First-principles data

| compound | space group | system | theory | Bader charge of O (ground state) [e] | change in the Bader charge of O (from the perfect crystal) [e] |
|---|---|---|---|---|---|
| monoclinic HfO2 | - | La_Hf center, charge -1, atom: O with 2 Hf at 1.97 to 2.07 Å and 1 La at 2.26 Å, 2.3 Å from the defect | r2SCAN | -1.29 | 0.00 |
| rutile SnO2 | P42/mnm | vacancy of O next to a vacancy of Sn, charge -2, atom: O with 2 Sn at 1.92 to 1.94 Å, 2.2 Å from the defect | r2SCAN | -1.24 | 0.05 |